Calculated properties

Bi$_2$O$_4$Sr$_3$Te$_2$ (R$\bar{3}$m) was studied in rVV10, where its volume equals 22.4 Å³/atom.